Computed values

r2SCAN-L gives a Re substitutional (ReIr) in Ir (space group No. 139) (1 of 36 replaced) (remark: doubtful: it includes the strain energy of another functional's geometry) an energy of substitution of -0.66 eV.
SOGGA11 gives a P-for-N substitution (PN) (next to 4 Hf) in LaCuHf2N4 (space group No. 63) (1 of 16 replaced) (remark: doubtful: it includes the strain energy of another functional's geometry) an energy of substitution of 1.62 eV.
OFR2 predicts that Tl substituting for Hg in Ag2HgSnS2Te2 (space group C2) (1 in 4) (remark: doubtful: it includes the strain energy of another functional's geometry) has an energy of substitution of 0.20 eV.
vdW-DF2 gives a Sn-for-Se substitution (SnSe) (site 1 of 2) in epsilon-InSe (1 of 16 replaced) (remark: doubtful) an energy of substitution of 2.16 eV.
r2SCAN+D3(BJ) predicts that a Nb-for-Hf substitution (NbHf) in HfZr2SnSe8 (space group No. 164) (1 of 4 replaced) (remark: doubtful) has an energy of substitution of 2.20 eV.
HSE06 predicts that a Mg-for-Sn substitution (MgSn) in Pt2Zn3Sn2 (space group No. 194) (1 of 12 replaced) has an energy of substitution of -0.29 eV.
r2SCAN+rVV10 predicts that Rh substituting for Co in C15 NbCo2 (space group Fd-3m) (1 in 16) has an energy of substitution of -0.29 eV.
MACE-MPA-0 (machine-learned potential) predicts that a Ga-for-Si substitution (GaSi) in AgCuZnSiTe4 (space group No. 82) (1 of 4 replaced) has an energy of substitution of -0.76 eV.
AM05 predicts that a Sn-for-In substitution (SnIn) in Pd2InO4 (space group No. 15) (1 of 4 replaced) (remark: doubtful: it includes the strain energy of another functional's geometry) has an energy of substitution of -0.93 eV.
PET-MAD-S 1.6 (machine-learned potential) predicts that a Hf-for-Sc substitution (HfSc) (6-fold site) in Sc2Ir (space group No. 227) (1 of 16 replaced) has an energy of substitution of -0.21 eV.
r2SCAN+rVV10 predicts that a Bi-for-Sb substitution (Bi_Sb) (6-fold site) in KV3Sb5 (space group No. 191) (1 of 15 replaced) (remark: doubtful: it includes the strain energy of another functional's geometry) has an energy of substitution of 0.71 eV.
r2SCAN gives Pd substituting for Ni in HfNi4Au (space group F-43m) (1 in 16) an energy of substitution of 0.10 eV.
HSE06 gives Co substituting for Cu in LaCu2Al3 (space group P6/mmm) (1 in 18) (remark: doubtful: it includes the strain energy of another functional's geometry) an energy of substitution of 0.59 eV.
LDA gives Rh substituting for Y in Y2C3N6 (space group P-1) (1 in 6) (remark: doubtful: it includes the strain energy of another functional's geometry) an energy of substitution of 8.10 eV.
SevenNet-l3i5 (machine-learned potential) predicts that Pd substituting for Co in TaCo2Al (space group Fm-3m) (1 in 16) has an energy of substitution of 0.00 eV.
HSE06 gives a Cu-for-Mn substitution (CuMn) in Sc2MnGe2 (space group No. 127) (1 of 6 replaced) (remark: not the ground state) an energy of substitution of 0.26 eV.